Simulation summary

| Crystal | Space group | System | Theory | Result |
|---|---|---|---|---|
| Pt2Mo-type VNi2 | Immm | - | PET-OMat-S (machine-learned potential) | E_f -0.23 eV atom⁻¹ |
| ZrTaC2 | P4/mmm | - | WC | incompressibility 292 GPa |
| ordered Sn0.75Ge0.25Se2 | P-3m1 | - | PET-MAD-S 1.6+D3(BJ) (machine-learned potential) | average volume per atom 25.3 Å³/atom |
| Ti4CN3 | R-3m | (11-20) surface, 7.5 Å film | LDA | density of electronic states g(E) within roughly 0.2 eV on either side of the Fermi level 0.401 states/eV per atom |
| Sc3CuRu2 | P-3m1 | - | PET-MAD-S 1.6 (machine-learned potential) | incompressibility 118 GPa |
| Zr3NbC4 | R-3m | Hf(Zr) (site 1 of 2), 1/12 substitution | PBEsol | density of electronic states g(E) within roughly 0.4 eV on either side of the Fermi level 0.244 states/eV per atom |
| TiSi (titanium monosilicide) | - | (001)-cut slab, around 10 angstroms thick, outermost silicon swapped out for tin | PBE | E_vac − EF 3.94 eV |
| CrC (chromium monocarbide) | Fm-3m | - | PBE | density of electronic states g(E) within roughly 0.4 eV on either side of the Fermi level 0.825 states/eV per atom; spin polarization near the Fermi level 45.48 %; highest spin magnetic moment among all atomic sites 1.329 μ_B |
| CdZnO2 | P3m1 | N substituting for O (site 2 of 8), 12.5% N | HSE06 | theoretical energy gap between occupied and unoccupied states 0.000 eV |
| PbSnO2 | P4mm | - | r2SCAN | theoretical energy gap 0.90 eV |
| MoGeSi(010) slab | P2_1/m | 3.4 Å slab | PBE | surface formation energy 1.83 J m-2 |
| NbTiO4 | Cmmm | (100) surface, 13.2 Å film | PBEsol | density of electronic states g(E) within roughly 0.2 eV on either side of the Fermi level 0.485 states/eV per atom |